DFT results

[TM] Au2MgY (No. 225): heat of formation = -0.68 eV per atom
[TM] GeRu3Si2 (No. 123) (remark: doubtful: it includes the strain energy of another functional's geometry): heat of formation = -0.66 eV per atom
[PBEsol] FH2K3 (No. 164): heat of formation = -1.05 eV per atom
[PBEsol] AuBi3Ca6Cu2 (No. 71): heat of formation = -0.58 eV per atom
[PBEsol] Al2SiTe (No. 122): heat of formation = -0.09 eV per atom
[PBEsol] Ir2Si (No. 225): heat of formation = -0.46 eV per atom
[r²SCAN+D3(BJ)] Al9TaTi2 (No. 69): heat of formation = -0.43 eV per atom
[RPA@r²SCAN] AgC2Rb (No. 123): heat of formation = 0.30 eV per atom
[r2SCAN] PdCu6Zn (P4/mmm): heat of formation = -0.09 eV per atom
[r2SCAN] ordered Sn0.5Si2.5C (No. 38): heat of formation = 0.38 eV per atom
[PBEsol] Ni5Sc (No. 216): heat of formation = -0.26 eV per atom
[PBEsol] CuMoNi2 (No. 25): heat of formation = 0.08 eV per atom